Compound; Space group; Case; Functional; Remark; E_vac − EF [eV]
Ti3CrRu4; P4/mmm; (110) surface, 4.3 Å film; DFT (PBEsol); -; 4.46
Y3Sc2; R-3m; (11-20) surface plane, film thickness 3.4 Å; HSEsol; -; 3.05
RuNiSi; -; (001) film, about 10 Å thick (on the ordered crystal's own axes), with Ir for the outermost Ni; HISS; -; 4.91
CoCuIn3; P3m1; (11-20) surface, 6.6 Å film; DFT (r2SCAN); -; 4.40
Mg6Pd2Zn; P-3m1; (11-20) surface plane, film thickness 4.6 Å; hybrid DFT (HSE06); -; 3.52
Nb3MoRu; Cmcm; (001) surface, 9.0 Å film; vdW-DF-cx; -; 4.06
VNiGa; P63/mmc; (11-20) surface plane, film thickness 4.1 Å; DFT (PBEsol); -; 4.98
Nb4VRu; P4/mmm; (110) surface plane, film thickness 11.2 Å; BLYP; -; 3.98
Y3Si; -; film with its surfaces parallel to the (010) planes, thickness of about 14 Å, with substitution of the outermost Y by Lu; hybrid DFT (HSE06); doubtful: this k-mesh is coarse for a metal; 3.25
Pt4Cu; I4/m; (100) surface plane, film thickness 9.1 Å; r2SCAN+rVV10; -; 5.28
Rh5Ge2Si; Pbam; (100) surface plane, film thickness 13.4 Å; DFT (PBEsol); -; 4.59
Au3Ag2; P4/m; (110) surface plane, film thickness 13.5 Å; DFT (r2SCAN); -; 4.52
TaVMoC2; R3m; (11-20) surface plane, film thickness 9.1 Å; DFT (r2SCAN); -; 3.85
PdSnSe2; R-3m; (11-20) surface, 5.9 Å film; hybrid DFT (HSE06); -; 4.72
AuNi3Sn3; Cm; (010) surface, 4.0 Å film; r2SCAN+rVV10; -; 4.65
La3Au2As4; -; film with its surfaces parallel to the (010) planes, approximately 8 Å thick, indexed in the ordered unit cell, with Bi on the outermost As sites; DFT (r2SCAN); -; 4.22